First-principles data

At the r2SCAN meta-GGA level, Na2KPOS3 (space group No. 8) (+4.5% isotropic strain within the (001) plane) shows an energy difference ΔE with respect to the unstrained lattice of 5.116 meV atom⁻¹ and an avg. in-plane stress (+ = tension) of 0.705 GPa.